First-principles data

amorphous InGaZnO4 of low density (4.75 g/cm³), O atom (bonded to 2 Ga and 1 Zn; 2.99 Å from the defect) at an O vacancy holding one H (charge +1; as H on metal; the missing O was bonded to 1 Ga and 3 Zn; nearest metals Ga at 1.7 Å, Zn at 2.0 Å, Zn at 2.3 Å, Zn at 2.6 Å and Ga at 3.8 Å) by LAK on r²SCAN geometries (remark: such values missed their lab check; a learned potential made the glass) => ¹⁷O quadrupolar coupling constant C_Q 3.44 MHz
amorphous InGaZnO_x (In/Ga/Zn molar ratio 4/2/3), O atom (bonded to 4 In; 3.18 Å from the defect) at an O vacancy (charge 0; the missing O was bonded to 2 In, 1 Ga and 1 Zn; nearest metals In at 1.7 Å, Zn at 1.9 Å, In at 2.5 Å, Ga at 2.6 Å and Zn at 3.5 Å) by DFT-r2SCAN (remark: such values missed their lab check; a learned potential made the glass; it may ionize in a larger cell) => ¹⁷O quadrupolar coupling constant C_Q 1.43 MHz, EFG tensor asymmetry 0.72
amorphous InGaZnO_x (In/Ga/Zn molar ratio 2/1/2), O atom (bonded to 2 In and 1 Ga at 1.90 to 2.11 Å), pristine, quenched model 2 by DFT-r2SCAN (remark: such values missed their lab check; a learned potential made the glass) => ¹⁷O quadrupolar coupling constant C_Q 5.12 MHz, EFG tensor asymmetry 0.45
amorphous In-Ga oxide (In:Ga = 1:1), O atom (bonded to 1 In and 2 Ga; 3.47 Å from the defect) at interstitial H (charge +1; as a hydroxyl; nearest metals In at 2.7 Å, Ga at 2.7 Å, In at 2.7 Å, Ga at 2.8 Å and In at 2.9 Å) by LAK on r²SCAN geometries (remark: such values missed their lab check; a learned potential made the glass; includes a lasting rearrangement of the glass) => ¹⁷O quadrupolar coupling constant C_Q 5.00 MHz
amorphous InGaZnO_x (In/Ga/Zn molar ratio 4/1/1), O atom (bonded to 2 In and 1 Zn; 3.92 Å from the defect) at interstitial H (charge -1; as H on metal; nearest metals In at 1.9 Å, Zn at 2.0 Å, In at 2.0 Å, Ga at 3.2 Å and In at 3.5 Å) by DFT-r2SCAN (remark: such values missed their lab check; a learned potential made the glass; usually not the lowest form at this charge) => ¹⁷O quadrupolar coupling constant C_Q 5.16 MHz, EFG tensor asymmetry 0.15
amorphous InGaZnO_x (In/Ga/Zn molar ratio 1/1/2), O atom (bonded to 1 In, 1 Ga and 1 Zn; 2.93 Å from the defect) at interstitial H (charge -1; as H on metal; nearest metals Zn at 1.8 Å, In at 1.9 Å, Zn at 2.9 Å, Ga at 3.0 Å and Zn at 3.2 Å) by DFT-r2SCAN (remark: such values missed their lab check; a learned potential made the glass; usually not the lowest form at this charge) => ¹⁷O quadrupolar coupling constant C_Q 5.20 MHz, EFG tensor asymmetry 0.29
amorphous In-Ga-Zn oxide (In:Ga:Zn = 10:1:1), O atom (bonded to 4 In; 2.78 Å from the defect) at interstitial H (charge -1; as H on metal; nearest metals In at 1.8 Å, In at 2.1 Å, In at 2.9 Å, In at 2.9 Å and In at 3.2 Å) by DFT-r2SCAN (remark: such values missed their lab check; a learned potential made the glass; usually not the lowest form at this charge) => ¹⁷O quadrupolar coupling constant C_Q -1.77 MHz, EFG tensor asymmetry 0.52
amorphous InGaZnO_x (In/Ga/Zn molar ratio 1/3/6), O atom (bonded to 1 In, 1 Ga and 2 Zn at 1.93 to 2.13 Å), pristine, quenched model 3 by DFT-r2SCAN (remark: such values missed their lab check; a learned potential made the glass) => ¹⁷O quadrupolar coupling constant C_Q 2.45 MHz, EFG tensor asymmetry 0.70